Computed values

Q: What does r2SCAN give for HfTlCsF6 [P3m1]?
A: The mean electron mass is 1.02 electron masses.

Task: estimate the PBEsol result for Zr2ScKO6 [Pmm2].
Answer: mean electron mass 0.71 electron masses

Q: What does PBEsol give for Na2Li2OSe [R3m] (on the lattice of Na2Li2OTe)?
A: The mean electron mass is 0.29 electron masses.

Task: estimate the GFN1-xTB (tight binding) result for 15R-SiC [R3m] (-0.75% biaxial strain in the (0001) plane).
Answer: mean electron mass 0.55 electron masses
In experiments on unstrained SiC (15R, R3m), the electron mass is 1 m_e.